DFT results

According to PBE, Ca4Cu2PbBi (R-3m) has a theoretical band gap of 0.0 eV.

According to BLYP, ordered Si0.5Sn0.5 (I2_12_12_1) has a theoretical band gap of 0.3 eV.

According to revPBE, ScVW (Imma) has a theoretical band gap of 0.0 eV.

At the PBE level, LuNaSSe (I4_1md) (+1.5% uniaxial strain along [110]) shows a theoretical band gap of 2.0 eV.